Computed values

Within DD-RSH-CAM, trigonal Al4 As1 Ga2 P5 (P3m1) (-3% isotropic strain within the (0001) plane) is found to have a strong optical absorption onset E_onset at 10 μm⁻¹ of 3.897 eV, an optical reflectivity at a wavelength of 589 nm of 24.59 %, a refractive index n (λ = 589 nm) of 2.967, an extinction coefficient at 589 nm of 0.000, a refractive index n (λ = 193 nm) of 2.230 and an extinction coefficient at 193 nm of 3.117.
palmierite-type Ba₃V₂O₈ (-0.5% axial strain in the [11̄00] direction) was studied in DFT (r2SCAN), where its strong optical absorption onset E_onset at 10 μm⁻¹ equals 4.350 eV, its optical reflectivity at a wavelength of 589 nm equals 12.93 %, its refractive index n (λ = 589 nm) equals 2.123, its extinction coefficient at 589 nm equals 0.000, its refractive index n (λ = 193 nm) equals 2.146 and its extinction coefficient at 193 nm equals 0.946.